r²SCAN+rVV10 gives HfCl4 adsorbed on α-cristobalite SiO2(101) surface with 4.9 Si-H groups per nm² (1.63 nm² cell) a difference in cell dipole moment, after minus before adsorption (positive if its positive end points outward) of -0.05 e Å, a zero-point energy (ZPE) contribution to the adsorption energy of 0.01 eV and a harmonic entropy change of adsorption, ΔS_ads(250 °C, 1 bar) of -158 J/(mol K).
r²SCAN+rVV10 gives methoxytrimethylsilane adsorbed on bare (111) face of copper (0.88 nm² cell) a difference in cell dipole moment, after minus before adsorption (positive if its positive end points outward) of 0.55 e Å, a Δφ on adsorption of -1.12 eV, a zero-point energy (ZPE) contribution to the adsorption energy of -0.01 eV and a harmonic entropy change of adsorption, ΔS_ads(250 °C, 1 bar) of -173 J/(mol K).